InMgSiN3 (No. 4) / r²SCAN / volume 12 Å³ per atom
ScTi2Mn intermetallic (No. 12) / r²SCAN / E_form 0.0 eV/atom
GaAuSiF6 (No. 143) / r²SCAN / E_form -2.7 eV/atom
HfVPt6 intermetallic (No. 225) / r²SCAN / calculated density 18.75 g/cm^3 / signed distance to the hull of all other phases (positive above) 21 meV per atom / cohesive energy Ec 6.46 eV/atom / total density of states (TDOS) at EF 0.61 per eV per atom
copper hafnium oxide Cu2HfO3 (No. 14) / r²SCAN / calculated density 7.49 g/cm^3 / cohesive energy Ec 5.87 eV/atom
cubic spinel Fe2CoO4 / r²SCAN+U / energy gain ΔE of the spin-spiral (SS) state vs. the lowest collinear state 0.0 meV per magnetic atom / share of the cost of twisting the spins removed by exchange frustration 30 % / spin-spiral turn angle between the closest neighbors that turn, measured from collinear alignment 0.00 deg / twist rate of the spin spiral 0 ° per nm
cobalt gallium vanadium telluride CoGa2VTe6 (No. 194) / r²SCAN+rVV10 (remark: the magnetic order is undecided) / magnetic moment per atom 0.0 Bohr magnetons per atom
ilmenite-type SnCaO3 / r²SCAN / magnetic moment per atom 0.0 Bohr magnetons per atom